Crystal, Symmetry, Case, Functional, Energy relative to the unstrained cell [meV/atom], "Mean in-plane stress, positive in tension [GPa]"
NaK2Cl3, P-3m1, +1.5% (0001) biaxial strain, MACE-MPA-0 (machine-learned potential), 1.126, 0.407